VNb2Pt2S10 (P-3m1) / r²SCAN+D3(BJ) / calculated band gap: 0.00 eV
L12 TiPt3 (Pm-3m), -3% uniaxial strain along [110], other dimensions held / WC (remark: doubtful) / electronic density of states near the Fermi level (within about 0.2 eV): 0.474 states/eV per atom / Fermi velocity averaged over the Fermi surface: 2.475 10⁵ m/s
rhombohedral Sc6TeO12 (R-3), external pressure of 12 GPa / evGW@r²SCAN / calculated smallest valence-to-conduction band gap at the same k-point: 7.182 eV / median optical transition energy: 11.81 eV
monoclinic CdZnHfMg (Cm) / PET-OMAD-S (machine-learned potential) / polycrystalline transverse sound velocity: 2.206 km s⁻¹ / Debye temperature from elastic constants: 275.7 K